With DFT (r2SCAN), we obtain for As<sub>2</sub>Ga<sub>3</sub>Sb [P3m1] a nearest-neighbor distance averaged over all atoms of 2.484 Å, a cell length a of 4.121 Å, a c lattice constant of 10.11 Å and a ⟨d⟩ from the Ga site to its 4 NNs of 2.526 Å.
Calculations on MgTi4O8 [R-3m] (+1.6% biaxial strain in the (0001) plane, other dimensions held) with DFT (r2SCAN) yield a nearest-neighbor distance averaged over all atoms of 2.018 Å, a shortest bond length from Mg to its first coordination sphere of 2.176 Å and a distance from magnesium to the furthest atom in its first coordination sphere of 2.176 Å.
With DFT-PBEsol, we obtain for ordered Mg<sub>0.75</sub>Zn<sub>0.25</sub>Se [R-3m] (applied [0001]–[1-100] shear of +4.5%) a nearest-neighbor distance averaged over all atoms of 2.659 Å, a shortest bond length from Zn to its first coordination sphere of 2.614 Å and a distance from zinc to the furthest atom in its first coordination sphere of 2.754 Å.
Calculations on FeMn [Pm-3m] ([111] axis strained by +3%, remaining dimensions unchanged) with DFT-PBEsol yield a nearest-neighbor distance averaged over all atoms of 2.409 Å, a shortest bond length from Fe to its first coordination sphere of 2.409 Å and a distance from iron to the furthest atom in its first coordination sphere of 2.473 Å.
With DFT-PBE, we obtain for IrO<sub>4</sub>Ti [Pmmm] ([010] axis strained by +2%, remaining dimensions unchanged) a nearest-neighbor distance averaged over all atoms of 1.995 Å, a shortest bond length from O to its first coordination sphere of 1.988 Å and a distance from oxygen to the furthest atom in its first coordination sphere of 2.019 Å.
Calculations on NiPd<sub>2</sub>PtSi<sub>4</sub> [Pm] (applied [001]–[010] shear of +3.38%) with DFT-PBEsol yield a nearest-neighbor distance averaged over all atoms of 2.370 Å, a shortest bond length from Si to its first coordination sphere of 2.342 Å and a distance from silicon to the furthest atom in its first coordination sphere of 2.847 Å.
With DFT (r2SCAN), we obtain for Nb3TaO8 [Cmmm] (on the lattice of Nb3VO8) a nearest-neighbor distance averaged over all atoms of 1.968 Å.
With DFT-PBE, we obtain for NiPdZn<sub>2</sub> [Pmmm] (applied [100]–[001] shear of +3.6%) a nearest-neighbor distance averaged over all atoms of 2.548 Å, a shortest bond length from Pd to its first coordination sphere of 2.623 Å and a distance from palladium to the furthest atom in its first coordination sphere of 2.830 Å.